compound & symmetry & case & method & result \\
\hline
AlGaB$_2$P$_4$ & #6 & -0.8% biaxial strain in the (100) plane & DFT-HSE06 & largest P–ligand distance in the first coordination shell 2.344 angstrom; strain along the (100) plane normal 0.347 % \\
Nb8AsP7 & Cmm2 & at 6 GPa & DFT-r2SCAN & largest P–ligand distance in the first coordination shell 2.541 angstrom; volumetric strain -2.930 % \\
WP2 & C2/m & +1.5% uniaxial strain along [100] & DFT-r2SCAN & largest P–ligand distance in the first coordination shell 2.763 angstrom; mean transverse normal strain -0.289 % \\
B$_3$NP$_2$ & #44 & +1.2% uniaxial strain along [001] & DFT-r2SCAN & largest P–ligand distance in the first coordination shell 1.973 angstrom; mean transverse normal strain -0.215 % \\
Cu$_2$AgPS$_4$ & #31 & +1.6% biaxial strain in the (001) plane & DFT-r2SCAN & largest P–ligand distance in the first coordination shell 2.095 angstrom; strain along the (001) plane normal -1.081 % \\
Ga$_2$Al$_3$PAs$_4$ & #44 & - & DFT-HSE06 & largest P–ligand distance in the first coordination shell 2.402 angstrom \\
AlBNP & #26 & +2% biaxial strain in the (001) plane & DFT-r2SCAN & largest P–ligand distance in the first coordination shell 2.060 angstrom; strain along the (001) plane normal -1.212 % \\
MnP-type tungsten phosphide & #62 & +2% uniaxial strain along [100] & DFT-r2SCAN & largest P–ligand distance in the first coordination shell 2.868 angstrom; mean transverse normal strain -0.545 % \\
B$_4$P$_2$AsSb & #25 & at 5 GPa & DFT-r2SCAN & largest P–ligand distance in the first coordination shell 1.997 angstrom; volumetric strain -3.232 % \\
Mg2Si2PSbAs2 & C2 & -3% biaxial strain in the (001) plane & DFT-r2SCAN & largest P–ligand distance in the first coordination shell 2.518 angstrom; strain along the (001) plane normal 2.407 % \\
Al5P2As2Sb & Imm2 & - & DFT-r2SCAN & largest P–ligand distance in the first coordination shell 2.407 angstrom \\
PdP$_2$ (palladium diphosphide) & #15 & -0.8% uniaxial strain along [001] & DFT-HSE06 & largest P–ligand distance in the first coordination shell 2.336 angstrom; mean transverse normal strain 0.220 % \\
In2Al2N3P & Cm & +0.5% uniaxial strain along [001] & DFT-r2SCAN & largest P–ligand distance in the first coordination shell 2.409 angstrom; mean transverse normal strain -0.143 % \\
Ga2AlNP2 & Imm2 & at 4 GPa & DFT-r2SCAN & largest P–ligand distance in the first coordination shell 2.299 angstrom; volumetric strain -3.284 % \\
wurtzite-derived Zn$_2$PN$_3$ & - & +2% uniaxial strain along [100] & DFT-r2SCAN & largest P–ligand distance in the first coordination shell 1.721 angstrom; mean transverse normal strain -0.507 % \\
TaSrP$_2$O$_8$ & #12 & -1% biaxial strain in the (001) plane & DFT-PBEsol & largest P–ligand distance in the first coordination shell 1.562 angstrom; strain along the (001) plane normal 1.120 % \\
Al$_2$PSb & #26 & - & DFT-r2SCAN & largest P–ligand distance in the first coordination shell 2.422 angstrom \\
orthorhombic KAu2PSe4 & #23 & - & DFT-HSE06 & largest P–ligand distance in the first coordination shell 2.234 angstrom \\
In$_2$Al$_2$PAsSb$_2$ & #42 & +2% uniaxial strain along [100] & DFT-HSE06 & largest P–ligand distance in the first coordination shell 2.587 angstrom; mean transverse normal strain -0.511 % \\
YPSe$_4$ & #2 & at 1 GPa & HSE06+D3 & largest P–ligand distance in the first coordination shell 2.217 angstrom; volumetric strain -5.693 % \\
AlGa$_4$P$_4$Sb & #44 & -2% biaxial strain in the (001) plane & DFT-HSE06 & largest P–ligand distance in the first coordination shell 2.379 angstrom; strain along the (001) plane normal 1.734 % \\
NiCo$_2$Si$_3$P$_6$ & #5 & at 8 GPa & DFT-r2SCAN & largest P–ligand distance in the first coordination shell 2.219 angstrom; volumetric strain -6.036 % \\
Al3PAs2 & Imm2 & - & DFT-r2SCAN & largest P–ligand distance in the first coordination shell 2.391 angstrom \\
Al$_3$GaN$_3$P & #38 & - & DFT-r2SCAN & largest P–ligand distance in the first coordination shell 2.222 angstrom \\